Within r2SCAN + a Boltzmann-Landauer line model, a polycrystalline fcc Al interconnect line with a 1 nm nonconducting liner (trench twice as deep as wide, 295 K, diffuse walls, grain length a third of the conductor's width) (remark: not checked against measurements; some of the line model's inputs missed their lab checks) is found to have a unit-length resistance of the line at a trench width of 12 nm of 760 Ω/μm. A substitutional Ti impurity at the Ga site in gallium(III) antimonide-I was studied in r2SCAN+rVV10, where its Bader charge on Ti for defect charge state q = +1 equals 1.36 e, its Bader charge on Ti for defect charge state q = 0 equals 1.30 e and its Bader charge on Ti for defect charge state q = -1 equals 1.16 e. an O-vacancy center plus extra H in the near-interface region of the Al2O3/Si(001) structure (0.2 Å into the amorphous Al2O3 from interface 1, the upper (001) face of Si against Al2O3) was studied in TASK (remark: one site in one model; shallow levels aren't counted; its depth differs with its charge), where its ground-state charge state in the p-type limit (E_F at the Si VBM) equals 1 e and its most stable charge state for a Fermi level at the Si conduction-band edge equals -1 e. A Cl atom (bonded to B) of intact adsorbed BCl2 on bare Cu(111) (coverage 1.14 per nm²) was studied in PBEsol ΔSCF on r2SCAN+rVV10 geometries (remark: not checked against measurements), where its Cl 2p3/2 BE shift (after adding the work function of the surface without adsorbates, reference: Cl attached to H in HCl vapor) equals -3.40 eV. Within transition-state theory with Eckart tunneling on CCSD(T)//ωB97X-D3(BJ), the gas-phase insertion SiH3N(CH3)2 + SiCl2 → CH3N(CH3)SiH2SiHCl2 (remark: the same calculation in ωB97M-V missed its lab check on rates; may be far slower at low pressure) is found to have a log10 k_HPL at 100 °C (k in cm³/molecule/s) of -20.3, a log10 k_HPL at 200 °C (k in cm³/molecule/s) of -19.3, a log10 k_HPL at 300 °C (k in cm³/molecule/s) of -18.6 and a log10 k_HPL at 400 °C (k in cm³/molecule/s) of -18.0. the gas-phase reaction CH2CCO → CH2C + CO was studied in CCSD(T)//PBE0-D3(BJ) (remark: not checked against measurements), where its ΔH_r(T = 298 K) equals 162.5 kJ mol⁻¹. Within r2SCAN on r2SCAN+rVV10 geometries, a C atom (bonded to H and 2 C; one of 5 alike) of intact adsorbed aniline on pristine NiAl(110) (adsorbate coverage of 1.08 per nm²) is found to have a ground-state Bader charge of C of 0.00 e, a final-state partial charge on C from Bader analysis, including the charge of the core hole of -1.27 e, an extra electrons in the adsorbate's Bader volumes with the core hole relative to the ground state (overestimate of charge transfer) of 0.68 and a difference between the highest and lowest initial-state C 1s shifts of like atoms of 0.19 eV. An O atom (bonded to 1 In, 1 Ga and 1 Zn; 3.18 Å from the defect) at interstitial H (charge +1; as a hydroxyl; nearest metals Zn at 2.3 Å, In at 2.6 Å, In at 2.7 Å, In at 2.7 Å and Zn at 3.0 Å) in a-In–Ga–Zn–O with cation ratio In:Ga:Zn = 5:1:3 was studied in LAK on r2SCAN geometries (remark: such values missed their lab check; a learned potential made the glass), where its ¹⁷O NMR quadrupolar coupling parameter C_Q equals 5.33 MHz. Within HSE06 + a hydrogenic model with r2SCAN's band mass, a substitutional Ge impurity at the In site in indium monoantimonide-I (remark: an unsure finite-size correction; spin-orbit coupling matters here, and is left out; this method missed its lab check) is found to have a (+/0) defect level above the top of the valence band of 0.36 eV and a donor ionization energy (+/0) of 0.00 eV. Within GGA-PBEsol, the band of the rock of CH3 bonded to N (mixed with the antisymmetric deformation of CH3 bonded to N; the highest in wavenumber of 3 such; 3 modes per cell) at the reacting site after the step O-H* + Hf(NMe2)4 → O-Hf(NMe2)3* + HNMe2 on Ge(100)-(2×1), with one OH and one H on each dimer, and every OH on the same side of the row (1.3 nm² cell) (remark: not checked against measurements; the product may have lower forms) is found to have an I_IR per cell (E ⊥ surface) of 16 km/mol. Within ωB97M-V//ωB97X-D3(BJ), the gas-phase unimolecular decomposition of the RuO2 cation to RuO + O⁺ (remark: not checked against measurements) is found to have a ΔE_diss(0 K) of 8.94 eV. Within LAK ΔSCF on r2SCAN geometries, an O atom (neighbours In at 2.11 Å (which has 5 O), In at 2.15 Å (5 O), In at 2.18 Å (6 O), In at 2.35 Å (6 O)) in a-In–Ga–Zn–O with cation ratio In:Ga:Zn = 10:1:1 (quenched structure 4, no defects) (remark: not checked against measurements; a learned potential made the glass) is found to have an O 1s chemical shift in binding energy, referenced to the average of all O sites in the defect-free film of -0.40 eV. TaF5 adsorbed on bare NiSi(010), in the setting Pnma, whose b is the shortest axis (coverage 0.89 per nm², intact) was studied in vdW-DF2 (remark: not checked against measurements; partly dissociated, with a bond stretched by over 18%; the thin slab distorts; counts from the monomer, though the vapour can be largely dimers; at best metastable, as a reacted form is lower in r2SCAN+rVV10), where its ΔE_ads (negative means binding) equals -0.67 eV. the gas-phase protolysis IrCp(CO)2 + HCl → IrCl(CO)2 + CpH was studied in PW6B95-D3(BJ)//ωB97X-D3(BJ) (remark: the same calculation in ωB97M-V missed its lab check on activation energies; a lower saddle may exist), where its ΔH‡(298 K) relative to separated reactants on the singlet surface equals 130.6 kJ mol⁻¹. Within r2SCAN+rVV10, lone Ti adatom on a suspended h-BN sheet, one layer thick, with a tetravacancy of one N and its three neighbours, its 6 edge atoms replaced by O (remark: this method missed its lab check) is found to have an E_bind at the most favourable binding site, free-atom reference, positive when bound of 0.99 eV, a saddle-point energy for passing through, measured from the free-atom limit of -0.85 eV, an energy of the Ti atom at its global minimum site, bulk Ti as reference of 3.89 eV, a transition-state energy for passing through the sheet, relative to bulk Ti of 4.03 eV, an energy change from an adatom on the pristine sheet to the most stable site of -0.15 eV and a ΔE_TS for passing through the sheet (ref. adatom on pristine sheet) of -0.01 eV. cyclo[CH2CH2CHCHCH] adsorbed on Si-terminated C49-TiSi2(021) (axes a < c < b) was studied in r2SCAN+rVV10//rev-vdW-DF2 (remark: the same calculation in rev-vdW-DF2 missed its lab check), where its formation energy relative to CH4(g) and H2(g) equals 4.89 eV. Within transition-state theory on HSE06-D3(BJ)//r2SCAN+rVV10, the etch step (*O)SiF3 + CH3F(g) → *OCH3 + SiF4(g) (CH3F breaking the last Si-O back bond; once the site has reacted with 1 HF) on a-SiO2 (4.1 F/nm²) (at the Si atom initially coordinated to three F at 1.56, 1.57 and 1.57 Å and one O at 1.61 Å, breaking the 1.61 Å bond, 1.45 nm² supercell) (remark: r2SCAN+rVV10 missed its lab check on barriers; one patch of a glass that a learned potential made; one site of one small amorphous model; the surface is metastable, as it has a lower form) is found to have a log10 of the rate of passage through the TS in s⁻¹ per free site from the gas-phase reactant at 1 Torr and 25 °C of -38.4, a log10 of the rate of passage through the TS in s⁻¹ per free site from the gas-phase reactant at 1 Torr and 250 °C of -21.3, a log10 of the rate of passage through the TS in s⁻¹ per free site from the gas-phase reactant at 1 Torr and 600 °C of -11.9 and a log base 10 of the per-second reaction rate constant of the adsorbed species at 25 °C of -30.1. Within r2SCAN ΔSCF, an O atom (neighbours Ga at 1.85 Å (which has 5 O), Zn at 2.10 Å (4 O), Zn at 2.10 Å (4 O), In at 2.17 Å (6 O); 2.37 Å from the defect) at interstitial H (charge -1; as H on metal; nearest metals In at 1.8 Å, Zn at 1.9 Å, Zn at 1.9 Å, Zn at 2.3 Å and Ga at 3.2 Å) in a-In–Ga–Zn–O with cation ratio In:Ga:Zn = 2:1:1 (remark: not checked against measurements; a learned potential made the glass; usually not the lowest form at this charge; without the cell's charged background, about 0.2 eV higher per unit of positive charge) is found to have an O 1s chemical shift in binding energy, referenced to the average of all O sites in the defect-free film of -0.06 eV. gas-phase silyl group transfer between SiH2Cl2 and Si2H6 producing SiH3SiHCl2 and SiH4 was studied in CCSD(T)//ωB97X-D3(BJ) (remark: not checked against measurements), where its ΔH‡(298 K) relative to separated reactants on the singlet surface equals 260.7 kJ mol⁻¹. Within HISS, Fe on Hf's site in monoclinic HfO2 (P21/c) (net spin 4 μB at charge 0 and 5 μB at charge -1) (remark: the spin is unsure; the host also self-traps holes; such values missed their lab check) is found to have an E_opt (vertical), hole photoionization to the valence band from charge 0 of 2.14 eV. the decomposition of surface-bound SiF2CH3 to surface-bound SiFCH3 and fluorine adatom on Ru(0001) was studied in harmonic transition-state theory on r2SCAN+rVV10//rev-vdW-DF2 (remark: the same calculation in rev-vdW-DF2 missed its lab check on barriers), where its log10 of the forward rate coefficient in s⁻¹ at 200 °C equals 1.9, its log10 of the forward rate coefficient in s⁻¹ at 300 °C equals 3.9, its log10 of the forward rate coefficient in s⁻¹ at 400 °C equals 5.3 and its lg(k_rev/s⁻¹) at 300 °C, site-normalised, unit coverages equals 9.4. the gas-phase reaction Zr(OEt)4 → Zr(OH)(OEt)3 + C2H4 was studied in PBE0-D3(BJ) (remark: not checked against measurements), where its H_TS − H_reactants at 298 K, single step equals 272.9 kJ mol⁻¹ and its single-step entropy of activation, ΔS‡, at 298 K and 1 bar equals 20 J/(mol K). A substitutional Mo impurity at the As site in diarsenic triselenide (No. 12) (4i site, CN = 6 (Se), mean d = 2.68 Å) was studied in HSE (remark: this method missed its lab check on levels), where its ZPL of the conduction-band-to-defect transition (initial charge state +1) equals 0.74 eV, its lattice relaxation energy for electron capture by the +1 charge state equals 0.15 eV, its mean energy of the phonons coupled to electron capture by a center of charge +1 equals 21 meV, its lower limit of the Huang-Rhys parameter for electron capture at q = +1 equals 7.1, its configuration-coordinate crossing-point barrier for electron capture by the +1 charge state equals 0.58 eV and its free-to-bound emission peak (radiative electron capture, initial q = +1) equals 0.59 eV. Within ωB97M-V//ωB97X-D3(BJ), the gas-phase dissociative electron attachment e⁻ + Ir(EtCp)(C2H4)2 → Ir(C2H4)2 + EtCp⁻ (remark: not checked against measurements) is found to have a thermochemical threshold at 0 K of 2.12 eV. Within PBEsol ΔSCF on r2SCAN geometries, S on N's site next to a vacancy of Ga in wurtzite GaN (P63mc) (charge -2, atom: Ga with 3 N at 1.92 to 1.94 Å and 1 S at 2.25 Å, 2.3 Å from the defect) (remark: such values missed their lab check, which had only other elements) is found to have a change in gallium 2p binding energy from its perfect-crystal value of -0.49 eV. Within ωB97M-V//ωB97X-D3(BJ), the gas-phase dissociation ZrCl2I⁺ → ZrCl2⁺ + I (remark: not checked against measurements) is found to have a ΔE_diss(0 K) of 3.12 eV. PhSH adsorbed on bare Co(0001) (coverage 1.19 per nm², intact) was studied in vdW-DF2 (remark: at best metastable, as a reacted form is lower in r2SCAN+rVV10), where its length of the shortest adsorbate-to-surface S-Co bond equals 2.45 angstrom. Within r²SCAN, an N dangling bond (backed by two Ga and one Al) near the interface of Si3N4 on the polar faces of Al0.25Ga0.75N (0.8 Å into the Al0.25Ga0.75N from interface 2, the N face, (000-1), of Al0.25Ga0.75N against Si3N4, total charge 0, reaction: N• + H2 → N-H + H) (remark: one path at one site in one model; the released atom ends up bonded, not free; not checked against measurements) is found to have a formation energy of the initial state from the neutral dangling bond and gas-phase H2 of 0.12 eV, a formation energy of the final state from the neutral dangling bond and gas-phase H2 of -0.43 eV and a reaction energy ΔE_r with non-interacting reactants and non-interacting products of -0.14 eV. the Si(OH)2F-OSi(OH)3 cluster model of SiO2 at the second transition state of silicon–oxygen bond scission by OH⁻ in aqueous medium (6 further explicit waters, etchant at 1 mol/L, associative path; at this point: Si-O breaks) was studied in ωB97M-V/SMD//B3LYP-D4, where its bond order (Wiberg) of the Si–O linkage to the departing fragment equals 0.21, its central Si atomic charge (IAO) equals 1.94 e and its partial charge on the leaving oxygen from intrinsic atomic orbital analysis equals -1.06 e. Within ωB97X-D3(BJ), gaseous SnCp(OH)⁺ (doublet, cation of: (cyclopentadienyl)(hydroxo)tin) is found to have a minimum center–ligand bond length r(Sn–C) of 2.801 angstrom, a maximum centre-to-ligand Sn–C distance of 3.052 angstrom, a Sn–O distance of 1.938 angstrom and a θ(Cp-Sn-O) of 98 °. Within ωB97M-V//ωB97X-D3(BJ), the gas-phase oxidative addition Rh(acac) + HCl → RhH(acac)Cl (acac: acetylacetonate) (remark: this method missed its lab check on transition metals' reaction enthalpies; a ground state's spin is unsure) is found to have a ΔH_r(T = 298 K) of -144.6 kJ mol⁻¹, a reaction free energy ΔG at 100 °C and 1 bar of -87.0 kJ mol⁻¹, a reaction free energy ΔG at 200 °C and 1 bar of -71.2 kJ mol⁻¹, a reaction free energy ΔG at 300 °C and 1 bar of -55.4 kJ mol⁻¹ and a reaction free energy ΔG at 400 °C and 1 bar of -39.7 kJ mol⁻¹. monoclinic ZrO2 (P21/c) alloyed with La and Nb at 6.25% and 6.25% of the metal sites, respectively (in-plane lattice fixed to the polar phase's (001) plane at 0% biaxial strain, most stable orientation of this phase, one Zr28La2Nb2O64 special quasirandom structure) was studied in DFT-LDA (remark: not checked against measurements), where its shortest cell edge in the pseudocubic setting equals 5.052 angstrom, its intermediate pseudocubic lattice parameter equals 5.231 angstrom and its long-axis lattice parameter of the pseudocubic cell equals 5.247 angstrom.